Calculated properties

Fe3Co3Pt2Ni2 (space group P4mm); r²SCAN; transverse acoustic velocity vT in polycrystalline form: 2.800 km s⁻¹; Debye temperature from elastic constants: 406.4 K
orthorhombic strontium lead fluoride Sr2PbF6 (space group Immm); GGA-PBEsol; transverse acoustic velocity vT in polycrystalline form: 2.314 km s⁻¹; Debye temperature from elastic constants: 304.2 K
monoclinic Al4SeS3Te2 (space group Cm); GGA-PBEsol; transverse acoustic velocity vT in polycrystalline form: 2.344 km s⁻¹; Debye temperature from elastic constants: 261.8 K
Sr2Zn2In5Ga (space group Amm2); PET-OMat-S (machine-learned potential); transverse acoustic velocity vT in polycrystalline form: 1.853 km s⁻¹; Debye temperature from elastic constants: 207.6 K
tetragonal Cr-Pd-Ag-Au compound Cr2Pd4AgAu (space group I4/mmm); PET-OMat-S (machine-learned potential); transverse acoustic velocity vT in polycrystalline form: 2.379 km s⁻¹; Debye temperature from elastic constants: 315.8 K
monoclinic indium manganese iodide InMnI3 (space group C2/m); GGA-PBEsol (remark: not the ground state); transverse acoustic velocity vT in polycrystalline form: 1.027 km s⁻¹; Debye temperature from elastic constants: 101.8 K
Cu2Sb-type manganese aluminum germanide; GGA-PBEsol; transverse acoustic velocity vT in polycrystalline form: 3.311 km s⁻¹; Debye temperature from elastic constants: 452.5 K
triclinic Ga2CuAgTe3Se (space group P1); SevenNet-0 (machine-learned potential); transverse acoustic velocity vT in polycrystalline form: 1.516 km s⁻¹; Debye temperature from elastic constants: 166.6 K
monoclinic BaSeS (space group Cc); optB88-vdW; transverse acoustic velocity vT in polycrystalline form: 1.727 km s⁻¹; Debye temperature from elastic constants: 181.2 K
tetragonal Fe-Co compound Fe13Co3 (space group P4/mmm); GGA-PBEsol; transverse acoustic velocity vT in polycrystalline form: 3.499 km s⁻¹; Debye temperature from elastic constants: 522.5 K
Sr2Ni3Pd3Sn (space group P1); r²SCAN; transverse acoustic velocity vT in polycrystalline form: 1.902 km s⁻¹; Debye temperature from elastic constants: 240.9 K
Ti8Pb3SiN4 (space group R-3m); GGA-PBEsol; transverse acoustic velocity vT in polycrystalline form: 2.808 km s⁻¹; Debye temperature from elastic constants: 385.0 K
orthorhombic scandium manganese lead silicide Sc2Mn2PbSi (space group Imma); MACE-MPA-0 (machine-learned potential); transverse acoustic velocity vT in polycrystalline form: 2.421 km s⁻¹; Debye temperature from elastic constants: 301.7 K
tetragonal Mn-Fe-Ni compound MnFe4Ni5 (space group P4/m); GGA-PBEsol; transverse acoustic velocity vT in polycrystalline form: 3.364 km s⁻¹; Debye temperature from elastic constants: 504.4 K
Y3ScAl2N6 (space group C2/m); r²SCAN; transverse acoustic velocity vT in polycrystalline form: 4.533 km s⁻¹; Debye temperature from elastic constants: 647.4 K
tetragonal Hf4Si4TeS3 (space group I4mm); PET-OMat-S (machine-learned potential) (remark: doubtful: it relaxed to a cell whose proportions differ from the given one's by over 8%); transverse acoustic velocity vT in polycrystalline form: 2.659 km s⁻¹; Debye temperature from elastic constants: 323.9 K